We ran r2SCAN+rVV10 on ZrO₂:Ti (6.25 cat%) in the monoclinic P21/c phase (clamped to the polar phase's (111) plane at +1% biaxial strain, in its own lowest orientation, one quasi-random Zr30Ti2O64 cell) and found that its average effective coordination number of Ti is 6.1, its average bond length of Ti is 2.022 Å, its average effective coordination number of Zr is 6.7, its average bond length of Zr is 2.133 Å, its average effective coordination number of O is 3.3 and its average bond length of O is 2.121 Å.

When perovskite SrTiO3 ((111) film at -3% biaxial strain, space group C2/m) is calculated with r2SCAN+rVV10 (remark: not checked against measurements), the effective CN of Ti atoms is 6, the largest deviation of Ti from its ideal lattice site is 0.00 Å and the largest deviation of O from its ideal lattice site is 0.21 Å.

We ran r2SCAN+rVV10 on Hf₀.₅Zr₀.₅O₂:Ti (6.25 cat%) in the monoclinic P21/c phase (clamped to the polar phase's (001) plane at -2% biaxial strain, in its own lowest orientation, one quasi-random Hf15Zr15Ti2O64 cell) and found that its average effective coordination number of Ti is 5.9, its average bond length of Ti is 2.000 Å, its average effective coordination number of Hf is 6.7, its average bond length of Hf is 2.109 Å, its average effective coordination number of Zr is 6.6 and its average bond length of Zr is 2.119 Å.